DFT results

compound & case & functional & remark & result \\
\hline
cyclo[CH2CH2CH2CHCH] adsorbed on Co/Si-terminated CoSi2(110) & - & optB88-vdW//rev-vdW-DF2 & the same calculation in rev-vdW-DF2 missed its lab check on binding energies & harmonic free energy of adsorption at 10 Pa (200 °C) -0.10 eV; harmonic free energy of adsorption at 10 Pa (300 °C) 0.18 eV; harmonic free energy of adsorption at 10 Pa (400 °C) 0.46 eV \\
P21/c monoclinic phase of Hf₀.₅Zr₀.₅O₂ with Mg dopants at 9.38% of cation sites and charge-neutralizing O vacancies at 4.69% of sites & unstressed, disorder represented by a single Zr₁₅Hf₁₄Mg₃O₆₁ quasirandom cell & hybrid DFT (HSE06) & not checked against measurements & computed band gap (counting any defect levels) 5.28 eV \\